Task: estimate the r²SCAN result for PbSO3 [Pnma].
Answer: energy separation between the two highest valence bands 0.00 eV

Task: estimate the r²SCAN result for GaNi₃La₂ [No. 69].
Answer: V/N 20.2 Å³/atom